{"compound": "Ba2 Lu1 O6 W1", "space_group": "I4/mmm, tetragonal", "method": "DFT (r2SCAN)", "lattice constant a [Å]": 5.896, "lattice constant c [Å]": 8.342, "density [g/cm³]": 8.353, "mean distance to the nearest neighbour [Å]": 2.190}
{"compound": "Fe1 Mn1 Se2", "space_group": "P-4m2, tetragonal", "system": "under uniaxial strain of +3% in the [001] direction", "method": "HSE06+D3(BJ)", "net moment [μB/atom]": 1.7}
{"compound": "rhombohedral InSe", "method": "RPA@r2SCAN", "energy relative to the P63/mmc structure [meV/atom]": -2.64}
{"compound": "Ba2 O1 Te1", "space_group": "P4/nmm, tetragonal", "method": "GAM", "hole mass (harmonic mean over directions) [m_e]": 0.749, "median energy of the optical transitions [eV]": 4.851}
{"compound": "Al1 B3 N4", "space_group": "Amm2, orthorhombic", "method": "DFT-PBEsol", "calculated band gap [eV]": 4.5}
{"compound": "Al2 La1 Li3", "space_group": "P6/mmm, hexagonal", "method": "PBEsol+SOC", "density of states within about 0.2 eV of the Fermi level [states/eV per atom]": 0.731}
{"compound": "ordered SnSe0.5Te0.5", "system": "nanosheet", "method": "MS2", "calculated smallest direct gap [eV]": 0.594}
{"compound": "Ge4SeTe3", "space_group": "Cm", "method": "HSE12", "calculated band gap [eV]": 0.9}
{"compound": "Rh4 Sc1 Zn1 Zr2", "space_group": "R-3m, rhombohedral", "system": "+3% biaxial strain in (11-20), no Poisson relaxation", "method": "PET-MAD-S 1.6 (machine-learned potential)", "energy relative to the unstrained cell [meV/atom]": 28.58, "mean in-plane stress, positive in tension [GPa]": 8.643}
{"compound": "C10H4Cl5NO2S", "space_group": "P-1, triclinic", "method": "r2SCAN+D3(BJ)", "lowest optical phonon at the zone centre (negative if imaginary) [cm⁻¹]": 30.63}
{"compound": "Al4 Co1 Cu1 W2", "space_group": "R-3m, rhombohedral", "method": "DFT-PBEsol", "volume [Å³/atom]": 14}
{"compound": "Al4 Co1 Ir5", "space_group": "P4/mmm, tetragonal", "method": "PET-OMat-S (machine-learned potential)", "shear modulus (Hill average) [GPa]": 110.6, "Young's modulus (Hill average) [GPa]": 285.9, "elastic constant C11 [GPa]": 357.3, "elastic constant C12 [GPa]": 155.3, "elastic constant C13 [GPa]": 182.5, "elastic constant C33 [GPa]": 311.3}
{"compound": "Co2 Ni2 Pd1 Pt5", "space_group": "P2/m, monoclinic", "system": "under uniaxial strain of +2% in the [100] direction", "method": "hybrid DFT (HSE06)", "net moment [μB/atom]": 0.9}
{"compound": "Cu1 O3 V1", "space_group": "Im-3, cubic", "system": "+1.6% biaxial strain in (111), no Poisson relaxation", "method": "DFT (r2SCAN)", "reflectance at 589 nm [%]": 24.41, "refractive index at 589 nm": 1.563, "extinction coefficient at 589 nm": 1.304, "refractive index at 193 nm": 1.709, "extinction coefficient at 193 nm": 1.182}
{"compound": "Nb2 Pd1 Se6", "space_group": "C2/m, monoclinic", "system": "ε_biax = -0.5% in the (100) plane", "method": "PBEsol+DMFT", "calculated band gap [eV]": 0.0}
{"compound": "layered perovskite Sr2Nb2O7", "space_group": "Cmc2_1, orthorhombic", "system": "under uniaxial strain of -2.4% in the [001] direction", "method": "hybrid DFT (HSE06)", "calculated band gap [eV]": 4.1, "observed": "unstrained Sr2Nb2O7 (layered perovskite, Cmc21): band gap = 3.9 eV"}